First-principles data

Within r2SCAN, cleavage along a (100) plane doped with Bi at Si sites in Si [Fd-3m, No. 227] (1.69 Bi per nm² or 1 per 4 primitive cells of the plane, neutral cell, cut between atomic planes 1.36 Å apart) (remark: not checked against measurements) is found to have a segregation energy per Bi atom from the bulk to the relaxed fracture surface (negative for an embrittler) of -2.57 eV, a relative change in relaxed work of separation with respect to the pure crystal of -23.8 % and a relaxed work of separation W_sep (both surfaces combined) of 2.23 J/m^2.